Simulation summary

At the r²SCAN level, neutral antisite Hf on the Ta sublattice in monoclinic NbTa2HfC4 [#12] (vs. pure elements, 32 atoms/cell) shows an energy of formation of -0.77 eV.
According to r²SCAN+rVV10+SOC, P substituting for Se (site 1 of 4) in WSSe [P3m1] (1 in 12) (remark: doubtful: it includes the strain energy of another functional's geometry) has a substitution energy E_sub of 1.22 eV.